- LaPd₂Si in Cmcm, no. 63: r²SCAN volume 19.5 Å³/atom
- CaEu(CN2)Br2 in Cm: r²SCAN other spins edge below the valence band top 3.29 eV, other spins edge above the conduction band bottom 0.27 eV
- CrNi₉Al₂ in P4/mmm, no. 123: r²SCAN plasma frequency 2.67 eV, rms Fermi velocity 2.00 ×10⁵ m/s, resistivity times mean free path 18.0 ×10⁻¹⁶ Ω m², lowest plasma frequency 2.07 eV, highest plasma frequency 2.93 eV, resistivity times mean free path along best axis 14.6 ×10⁻¹⁶ Ω m²
- YAgF₄ in Pnma, no. 62: r²SCAN electrons per atom (filled shells, Ag 4d) 10, band centre from the valence band top (filled shells, Ag 4d) -0.65 eV, electrons per atom (filled shells, Y 4d) 0.9, band centre from the valence band top (filled shells, Y 4d) -4.89 eV, electrons per atom (filled shells, F 2p) 5.6, band centre from the valence band top (filled shells, F 2p) -4.00 eV
- PdPt₄Cu₄ in I4/mmm, no. 139: r²SCAN mean Bader basin volume (Pd) 14.1 Å³, mean Bader basin volume (Pt) 16.5 Å³, mean Bader basin volume (Cu) 10.8 Å³
- InOF (indium oxide fluoride) in Fddd, no. 70: r²SCAN shear modulus 64.2 GPa, Young's modulus 170 GPa, Poisson ratio 0.32, density 6.57 g/cm³, hydrostatic bulk modulus 158 GPa, universal anisotropy index 0.34; vs experiment: density = 6.6 g/cm³
- LaCu₂Ga₂ in I4/mmm, no. 139: r²SCAN plasma frequency 5.33 eV, rms Fermi velocity 6.03 ×10⁵ m/s, resistivity times mean free path 11.4 ×10⁻¹⁶ Ω m², lowest plasma frequency 5.12 eV, highest plasma frequency 5.73 eV, resistivity times mean free path along best axis 10.4 ×10⁻¹⁶ Ω m²
- Rb₃TiSe₃ in C2/m, no. 12: r2SCAN+rVV10 electrons per atom (filled shells, Rb 4p) 6.0, band centre from the valence band top (filled shells, Rb 4p) -12.42 eV, electrons per atom (filled shells, Ti 3d) 2.8, band centre from the valence band top (filled shells, Ti 3d) -2.33 eV, electrons per atom (filled shells, Se 4p) 5.0, band centre from the valence band top (filled shells, Se 4p) -3.03 eV
- Sr₂CrCl₆ in P2₁/c, no. 14: r2SCAN+U+rVV10 quadrupole coupling size (Cr) 24.8 MHz, highest NQR line (Cr) 12.6 MHz
- Co₂Si(P₂O₇)₂ in C2/c, no. 15: r2SCAN+U distance to the next valence band of its spin 0.11 eV
- La6Ag5 in Immm: r²SCAN resistivity times mean free path along worst axis 23.8 ×10⁻¹⁶ Ω m²
- Ba₁₄Sn₃As₁₂ in R3, no. 146, 119Sn Mössbauer spectrum: r2SCAN+rVV10 mean isomer shift against CaSnO3 or SnO2 2.07 mm/s
- La₃NiSn₃Ge₂ in P6̄2m, no. 189: r²SCAN quadrupole coupling size (Ni) 3.09 MHz, highest NQR line (Ni) 1.55 MHz, field gradient Vzz (Sn) -12.4 ×10²¹ V/m², field gradient's asymmetry (Sn) 0.79, field gradient Vzz (Ge) -15.5 ×10²¹ V/m², field gradient's asymmetry (Ge) 0.00
- Ag₃Mo₃O₉(AsO₄) in P1̄, no. 2: r2SCAN with spin–orbit coupling valence spin splitting 0.00 meV, valence spin splitting coefficient α 0.00 eV Å, conduction spin splitting 0.00 meV, conduction spin splitting coefficient α 0.00 eV Å
- Na₂Au₂P₂S₆ in C2, no. 5: HSE theoretical least direct gap 2.81 eV, theoretical band gap with spin-orbit coupling 2.57 eV, theoretical least direct gap with spin-orbit coupling 2.64 eV
- La2Sc2Ge2C in I4/mmm: r²SCAN wavelength (dip in reflectance) 410 nm, reflectance (dip in reflectance) 37 %